r2SCAN+rVV10//rev-vdW-DF2 run on the reaction Rh(CH2CHCH2)3* + H* → Rh(CH2CHCH2)2* + CH3CHCH2* on Rh(111) (remark: the same calculation in rev-vdW-DF2 missed its lab check; the barrier may be far too high, as the path may not begin at the reactant's lowest pose; only an estimate, as no saddle converged; the slab's lower magnetic state isn't used) finished: E_a relative to separately adsorbed reactants = 1.03 eV